{"compound": "rhombohedral In2B3P4As", "space_group": "R3m", "method": "hybrid DFT (HSE06)", "remark": "doubtful", "calculated direct gap Eg,dir [eV]": 0.537}